PBE+D3(BJ) gives Cd2PI (R3m) ((0001)-plane biaxial strain: +1.5%, cell clamped out of plane) a lowest zone-center optical phonon frequency (negative if imaginary) of 30.78 cm-1.
MACE-MPA-0 (machine-learned potential) gives a sheet of PtS2 a lowest zone-center optical phonon frequency (negative if imaginary) of 285.0 cm-1.
PBE gives Al3SbAs2 (P3m1) ((0001)-plane biaxial strain: -4.5%, cell clamped out of plane) a lowest zone-center optical phonon frequency (negative if imaginary) of 45.64 cm-1.
MACE-MPA-0 (machine-learned potential) predicts that PtIrNi2Si4 (Pm) has a lowest zone-center optical phonon frequency (negative if imaginary) of 88.69 cm-1.
CHGNet 0.3.0+D3(BJ) (machine-learned potential) predicts that cubic perovskite CsPbF3 (+1% [001] uniaxial strain, lateral dimensions fixed) has a lowest zone-center optical phonon frequency (negative if imaginary) of -31.90 cm-1.
MACE-MPA-0+D3(BJ) (machine-learned potential) predicts that YLuTa2O8 (P2) has a lowest zone-center optical phonon frequency (negative if imaginary) of 94.75 cm-1.
MACE-MPA-0 (machine-learned potential) predicts that HfZrSiO6 (P3m1) has a lowest zone-center optical phonon frequency (negative if imaginary) of -280.5 cm-1.
GFN1-xTB (tight binding) predicts that a 2D form of WSSe (isotropic in-plane strain of +2%) has a lowest zone-center optical phonon frequency (negative if imaginary) of 207.8 cm-1.